DFT results

At the PBE0-D3(BJ)//ωB97X-D3(BJ) level, the loss of Cl⁻ from PbCl$_{4}$ on gas-phase electron attachment to leave neutral PbCl$_{3}$ (remark: not checked against measurements) shows a 0 K thermochemical limit for the reaction of -1.04 eV. At the CCSD(T)//ωB97X-D3(BJ) level, the gas-phase ion-pair formation e⁻ + BCl2(OH) → BCl(OH)⁺ + Cl⁻ + e⁻ (remark: not checked against measurements) shows a 0 K thermochemical limit for the reaction of 8.67 eV. According to r2SCAN-D4//ωB97X-D3(BJ), the gas-phase dissociative electron attachment e⁻ + AgMe → Ag + CH3⁻ (remark: not checked against measurements) has a 0 K thermochemical limit for the reaction of 1.86 eV. According to r2SCAN-D4//ωB97X-D3(BJ), O⁺ fragment ion production via e⁻ + RhOI → RhI + O⁺ + 2e⁻ in the gas phase (remark: not checked against measurements) has a 0 K thermochemical limit for the reaction of 17.94 eV. At the CCSD(T)//ωB97X-D3(BJ) level, the gas-phase ion-pair formation e⁻ + GaMe(NMe2) → Ga(NMe2)⁺ + CH3⁻ + e⁻ (remark: not checked against measurements) shows a 0 K thermochemical limit for the reaction of 8.57 eV. At the r2SCAN-D4//ωB97X-D3(BJ) level, the gas-phase ion-pair formation e⁻ + YCl3(NH3) → YCl2(NH3)⁺ + Cl⁻ + e⁻ (remark: not checked against measurements) shows a 0 K thermochemical limit for the reaction of 7.65 eV. At the r2SCAN-D4//ωB97X-D3(BJ) level, electron-impact cracking of CH$_{2}$FCF$_{3}$ gas to CF$_{3}$⁺ + CH$_{2}$F + 2e⁻ (parent molecule: 1,1,1,2-tetrafluoroethane) shows a 0 K thermochemical limit for the reaction of 12.92 eV. At the r2SCAN-D4//ωB97X-D3(BJ) level, the gas-phase dissociative ionization e⁻ + Mo(CO)4(NMe3) → Mo(CO)3(NMe3)⁺ + CO + 2 e⁻ (remark: not checked against measurements) shows a 0 K thermochemical limit for the reaction of 8.74 eV. At the ωB97M-V//ωB97X-D3(BJ) level, the gas-phase dissociative electron attachment e⁻ + TiCpF → TiF⁻ + Cp (remark: not checked against measurements) shows a 0 K thermochemical limit for the reaction of 3.43 eV. At the B2GP-PLYP-D3(BJ)//ωB97X-D3(BJ) level, the gas-phase electron-impact dissociative ionization e + MgF(OH) → Mg(OH)⁺ + F + 2e (remark: not checked against measurements) shows a 0 K thermochemical limit for the reaction of 13.44 eV. According to r2SCAN-D4//ωB97X-D3(BJ), the gas-phase dissociative ionization e⁻ + VO(OMe) → V(OMe)⁺ + O + 2 e⁻ (remark: not checked against measurements) has a 0 K thermochemical limit for the reaction of 12.93 eV. According to CCSD(T)//ωB97X-D3(BJ), e + ZnH(C2H3) → ZnH + C$_{2}$H$_{3}$⁻ (dissociative attachment, gas phase) (remark: not checked against measurements) has a 0 K thermochemical limit for the reaction of 2.93 eV.